Simulation summary

Q: What does MACE-MPA-0 (machine-learned potential) give for CuAl5 (P-3m1) (-4.5% uniaxial strain along [0001])?
A: The energy relative to the unstrained cell is 7.349 meV/atom and the uniaxial stress, positive in tension is -3.389 GPa.

Task: estimate the PBE+U result for Ba2TiSnO6 (P4/mmm) (on the lattice of Sr2TiSnO6).
Answer: computed smallest direct gap 2.378 eV